Simulation summary

With r²SCAN+rVV10, we obtain for Ge2SbTe4 in C2/m a states at the Fermi level per eV per atom of its element (Ge 4s) of 0.20, a states at the Fermi level per eV per atom of its element (Ge 4p) of 0.070, a states at the Fermi level per eV per atom of its element (Sb 5s) of 0.11, a states at the Fermi level per eV per atom of its element (Sb 5p) of 0.12, a states at the Fermi level per eV per atom of its element (Te 5s) of 0.008 and a states at the Fermi level per eV per atom of its element (Te 5p) of 0.41.
Calculations on VCrNi14 in P4/mmm with DFT-r2SCAN yield a states at the Fermi level per eV per atom of its element (V 3d) of 0.81, a states at the Fermi level per eV per atom of its element (Cr 3d) of 1.53 and a states at the Fermi level per eV per atom of its element (Ni 3d) of 1.20.
Calculations on Er5Ni2Te2 in Cmcm with DFT-r2SCAN yield a states at the Fermi level per eV per atom of its element (Er 5d) of 1.01, a states at the Fermi level per eV per atom of its element (Ni 3d) of 0.37, a states at the Fermi level per eV per atom of its element (Te 5s) of 0.011 and a states at the Fermi level per eV per atom of its element (Te 5p) of 0.11.
Calculations on ZrPdPtIn in F-43m with DFT-r2SCAN yield a states at the Fermi level per eV per atom of its element (Zr 4d) of 0.96, a states at the Fermi level per eV per atom of its element (Pd 4d) of 0.37, a states at the Fermi level per eV per atom of its element (Pt 5d) of 0.34, a states at the Fermi level per eV per atom of its element (In 5s) of 0.034 and a states at the Fermi level per eV per atom of its element (In 5p) of 0.43.
With DFT-r2SCAN, we obtain for La2Au3InGe4 in P-4m2 a states at the Fermi level per eV per atom of its element (Ge 4p) of 0.30.
With DFT-r2SCAN, we obtain for YGa5Al in P4/mmm a states at the Fermi level per eV per atom of its element (Y 4d) of 0.50, a states at the Fermi level per eV per atom of its element (Ga 4s) of 0.068, a states at the Fermi level per eV per atom of its element (Ga 4p) of 0.26 and a states at the Fermi level per eV per atom of its element (Al 3p) of 0.19.
Calculations on TmZn3 in Pnma with DFT-r2SCAN yield a states at the Fermi level per eV per atom of its element (Tm 5d) of 0.91 and a states at the Fermi level per eV per atom of its element (Zn 3d) of 0.010.
With DFT-r2SCAN, we obtain for Ba2Sr6PdAu in Fm-3m a states at the Fermi level per eV per atom of its element (Ba 5d) of 1.10, a states at the Fermi level per eV per atom of its element (Sr 4d) of 0.51, a states at the Fermi level per eV per atom of its element (Pd 4d) of 0.045 and a states at the Fermi level per eV per atom of its element (Au 5d) of 0.023.
Calculations on MoAlB4 in Immm with DFT-r2SCAN yield a states at the Fermi level per eV per atom of its element (Mo 4d) of 1.03, a states at the Fermi level per eV per atom of its element (Al 3p) of 0.036 and a states at the Fermi level per eV per atom of its element (B 2p) of 0.10.
Calculations on Y2Cu3Al in P6_3/mmc with DFT-r2SCAN yield a states at the Fermi level per eV per atom of its element (Y 4d) of 0.75, a states at the Fermi level per eV per atom of its element (Cu 3d) of 0.091 and a states at the Fermi level per eV per atom of its element (Al 3p) of 0.36.
Calculations on Rh2CrSn in I4/mmm with DFT-r2SCAN yield a states at the Fermi level per eV per atom of its element (Rh 4d) of 0.51, a states at the Fermi level per eV per atom of its element (Cr 3d) of 0.90, a states at the Fermi level per eV per atom of its element (Sn 5s) of 0.005 and a states at the Fermi level per eV per atom of its element (Sn 5p) of 0.11.
Calculations on BaRhAs2 in Cmcm with DFT-r2SCAN yield a states at the Fermi level per eV per atom of its element (Ba 5d) of 0.22, a states at the Fermi level per eV per atom of its element (Rh 4d) of 0.67, a states at the Fermi level per eV per atom of its element (As 4s) of 0.051 and a states at the Fermi level per eV per atom of its element (As 4p) of 0.36.
With DFT-r2SCAN, we obtain for Cu6Ga2Al in C2/m a states at the Fermi level per eV per atom of its element (Cu 3d) of 0.077, a states at the Fermi level per eV per atom of its element (Ga 4s) of 0.068, a states at the Fermi level per eV per atom of its element (Ga 4p) of 0.33 and a states at the Fermi level per eV per atom of its element (Al 3p) of 0.23.
Calculations on Ge14Si17P in Pm with DFT-r2SCAN yield a states at the Fermi level per eV per atom of its element (Ge 4s) of 0.029, a states at the Fermi level per eV per atom of its element (Ge 4p) of 0.047, a states at the Fermi level per eV per atom of its element (Si 3p) of 0.067 and a states at the Fermi level per eV per atom of its element (P 3p) of 0.15.
With DFT-r2SCAN, we obtain for Nb3O in R-3c a states at the Fermi level per eV per atom of its element (Nb 4d) of 0.74 and a states at the Fermi level per eV per atom of its element (O 2p) of 0.041.
With DFT-r2SCAN, we obtain for Ba2Pt4SnAs3 in P-4m2 a states at the Fermi level per eV per atom of its element (Ba 5d) of 0.47, a states at the Fermi level per eV per atom of its element (Pt 5d) of 0.47, a states at the Fermi level per eV per atom of its element (Sn 5s) of 0.13, a states at the Fermi level per eV per atom of its element (Sn 5p) of 0.42, a states at the Fermi level per eV per atom of its element (As 4s) of 0.072 and a states at the Fermi level per eV per atom of its element (As 4p) of 0.55.
Calculations on Ni3CoS4 in P-43m with DFT-r2SCAN yield a states at the Fermi level per eV per atom of its element (Ni 3d) of 0.78, a states at the Fermi level per eV per atom of its element (Co 3d) of 0.43 and a states at the Fermi level per eV per atom of its element (S 3p) of 0.48.
Calculations on HfPdSi in P-62m with DFT-r2SCAN yield a states at the Fermi level per eV per atom of its element (Hf 5d) of 0.57, a states at the Fermi level per eV per atom of its element (Pd 4d) of 0.24 and a states at the Fermi level per eV per atom of its element (Si 3p) of 0.22.
With DFT-r2SCAN, we obtain for Sc4TiRu5 in P4/mmm a states at the Fermi level per eV per atom of its element (Sc 3d) of 0.39, a states at the Fermi level per eV per atom of its element (Ti 3d) of 0.45 and a states at the Fermi level per eV per atom of its element (Ru 4d) of 0.57.
With DFT-r2SCAN, we obtain for La3Ni2B2N3 in I4/mmm a states at the Fermi level per eV per atom of its element (La 5d) of 0.38, a states at the Fermi level per eV per atom of its element (La 4f) of 0.069, a states at the Fermi level per eV per atom of its element (Ni 3d) of 0.57, a states at the Fermi level per eV per atom of its element (B 2p) of 0.23 and a states at the Fermi level per eV per atom of its element (N 2p) of 0.092.
Calculations on CaMgIn2 in P4/mmm with DFT-r2SCAN yield a states at the Fermi level per eV per atom of its element (Ca 3d) of 0.55, a states at the Fermi level per eV per atom of its element (In 5s) of 0.050 and a states at the Fermi level per eV per atom of its element (In 5p) of 0.50.
Calculations on Ba3Zn2Si4 in C2/m with DFT-r2SCAN yield a states at the Fermi level per eV per atom of its element (Ba 5d) of 0.42, a states at the Fermi level per eV per atom of its element (Zn 3d) of 0.005 and a states at the Fermi level per eV per atom of its element (Si 3p) of 0.15.
With r²SCAN+rVV10, we obtain for La8Ge3PTe4 in R-3m a states at the Fermi level per eV per atom of its element (La 5d) of 0.30, a states at the Fermi level per eV per atom of its element (La 4f) of 0.032, a states at the Fermi level per eV per atom of its element (Ge 4s) of 0.001, a states at the Fermi level per eV per atom of its element (Ge 4p) of 0.094, a states at the Fermi level per eV per atom of its element (P 3p) of 0.030 and a states at the Fermi level per eV per atom of its element (Te 5s) of 0.001.
With DFT-r2SCAN, we obtain for BaCo2Al9 in P6/mmm a states at the Fermi level per eV per atom of its element (Ba 5d) of 0.16, a states at the Fermi level per eV per atom of its element (Co 3d) of 0.18 and a states at the Fermi level per eV per atom of its element (Al 3p) of 0.094.